DFT results

| compound | system | functional | remark | length of the breaking Ir-Cl bond in the transition state [Å] | q_ads(TS), net Bader charge [e] | ZPE correction to the forward barrier [eV] |
|---|---|---|---|---|---|---|
| the reaction IrCl(CO)3* → Ir(CO)3* + Cl* on Si-terminated IrSi(011) (axes b < a < c) precovered with 7.6 I per nm² | 1.57 nm² cell | rev-vdW-DF2 | the saddle has no imaginary mode on a rigid slab; the layer rearranges into a higher form than its reference, and a lower one may exist | 2.74 | -1.21 | -0.02 |